First-principles data

Q: What does HSE06+SOC give for p-type carriers in tetragonal Cs3PdH5 (space group P4/mbm)?
A: The highest power factor over relaxation time (300 K) is 3.5 ×10¹⁰ W/(m K² s), the highest power factor over relaxation time (600 K) is 9.2 ×10¹⁰ W/(m K² s) and the highest power factor over relaxation time (900 K) is 17 ×10¹⁰ W/(m K² s).

Q: What does r2SCAN+SOC give for free carriers (electrons) in SNAS (Sr3Al3NbSi2O14) (remark: The electrons are so heavy that they may hop rather than move in bands, which the calculation assumes)?
A: The Seebeck coefficient at 300 K (doping 1e+18 per cm³) is -792 μV/K, the Seebeck coefficient at 300 K (doping 1e+19 per cm³) is -594 μV/K, the Seebeck coefficient at 300 K (doping 1e+20 per cm³) is -394 μV/K and the Seebeck coefficient at 300 K (doping 1e+21 per cm³) is -186 μV/K.

Task: estimate the r2SCAN+rVV10 result for SrCa2Sb2 (space group P-3m1) (at 300 K).
Answer: lattice thermal conductivity 3.1 W/(m K), isotopically pure lattice thermal conductivity 3.1 W/(m K), lattice thermal conductivity in 100 nm grains 2.1 W/(m K), lattice thermal diffusivity 2.8 mm²/s, isochoric heat capacity 1.11 MJ/(m³ K) and heat capacity weighted anharmonic linewidth percent of frequency 1.5

Q: What does r²SCAN give for Ba2CaB6O12 (space group R-3)?
A: The mean on site force constant (Ba) is 91 N/m, the mean on site force constant (Ca) is 142 N/m, the mean on site force constant (B) is 655 N/m and the mean on site force constant (O) is 391 N/m.

Q: What does r2SCAN+SOC give for p-type carriers in monoclinic ordered LaGa0.5Al0.5O3 (space group C2/m)?
A: The highest power factor over relaxation time (300 K) is 46 ×10¹⁰ W/(m K² s), the highest power factor over relaxation time (600 K) is 69 ×10¹⁰ W/(m K² s) and the highest power factor over relaxation time (900 K) is 75 ×10¹⁰ W/(m K² s).

Task: estimate the HSE06+SOC result for electrons in La3AgO6 (space group P2/m).
Answer: highest power factor over relaxation time (300 K) 8.6 ×10¹⁰ W/(m K² s), highest power factor over relaxation time (600 K) 18 ×10¹⁰ W/(m K² s) and highest power factor over relaxation time (900 K) 25 ×10¹⁰ W/(m K² s)

Q: What does r2SCAN+SOC give for CdAl4As4S (space group R3m)?
A: The undoped Seebeck coefficient (a, 900 K) is -473 μV/K and the undoped Seebeck coefficient (c, 900 K) is -1015 μV/K.

Task: estimate the r2SCAN+SOC result for p-type carriers in monoclinic AlAsS3 (space group C2/m) (remark: The undoped crystal's own electrons and holes change the coefficient by 10 μV/K or more up to 10¹⁸ per cm³ at 900 K, and the second set's often at heavier doping and lower temperature too. Those values hang on the gap, and on giving electrons and holes the same relaxation time. r2SCAN usually makes a gap too narrow. HSE06 gives these bands a gap of 1.98 eV).
Answer: Seebeck coefficient at 600 K (doping 1e+18 per cm³) 711 μV/K, Seebeck coefficient at 600 K (doping 1e+19 per cm³) 513 μV/K, Seebeck coefficient at 600 K (doping 1e+20 per cm³) 314 μV/K and Seebeck coefficient at 600 K (doping 1e+21 per cm³) 117 μV/K

Task: estimate the r2SCAN+rVV10 and r2SCAN result for α-ZrNI (space group Pmmn).
Answer: mean longitudinal polar phonon 58 meV

Q: What does r²SCAN give for hexagonal Nb4VS8 (space group P6_3/mmc)?
A: The highest mode slope is 4.2 cm-1/GPa, the highest mode Gruneisen parameter is 0.86, the least Gruneisen parameter of modes from 50 cm-1 is 0.3 and the bulk modulus is 85 GPa.

Task: estimate the r²SCAN result for Cu2BeSnS4 (space group I-42m) (at 600 K).
Answer: lattice thermal conductivity 3.2 W/(m K), isotopically pure lattice thermal conductivity 3.2 W/(m K), lattice thermal conductivity in 100 nm grains 1.9 W/(m K), lattice thermal diffusivity 1.5 mm²/s, isochoric heat capacity 2.18 MJ/(m³ K) and heat capacity weighted anharmonic linewidth percent of frequency 5.4

Task: estimate the r2SCAN+rVV10 result for hexagonal BaZnOTe (space group P6_3mc) (absolute temperature 300 K).
Answer: frequency below which heat is carried (50%) 46 cm-1 and frequency below which heat is carried (90%) 101 cm-1